Formula  Space group  System  Method  Remark  Ionization potential [eV]  measured
cinnabar-type CdTe  -  (10$\bar{1}$0) facet, 13.1 Å thick  HSE06@PBE  -  4.88  CdTe (F-43m): ionisation energy = 5.72 eV
magnesium mercury zinc telluride (MgHgZnTe$_{3}$)  P3m1  (11$\bar{2}$0) facet, 6.7 Å thick  PBEsol  -  5.23  -
ordered Ge$_{0.5}$Si$_{0.5}$O$_{2}$  C222$_{1}$  (110) facet, 5.0 Å thick  vdW-DF-cx  -  8.44  -
α-NaFeO2-type KBiS$_{2}$  -  (11$\bar{2}$0) facet, 12.3 Å thick  PBEsol  -  4.46  -
ZrO2  P42/nmc  (100) surface, 3.6 Å film  HSE06@PBE  -  7.30  -
ordered RbBr$_{0.5}$I$_{0.5}$  P4/mmm  (110) facet, 7.1 Å thick  HSE06@PBE  -  6.47  -
CdSbSe3  C2/m  sheet, 1 layer  PBE+D4  -  5.71  -
HfNBr  Pmmn  sheet, 3 layers  rVV10  -  6.17  -
ordered AlAs$_{0.5}$P$_{0.5}$  P3m1  (11$\bar{2}$0) facet, 5.9 Å thick  HSE06@PBE  -  6.00  -
SnBiSbTe$_{4}$  R3m  nanosheet, 2 layers thick  LDA  doubtful  4.93  -
zinc-blende SiGe  F-43m  (110) surface, 9.8 Å film, hydrogen-capped  HSE06@PBE  -  4.85  -
magnesium zinc oxide (MgZn$_{2}$O$_{3}$)  Imm2  (010) facet, 19.4 Å thick  PBE  -  6.25  -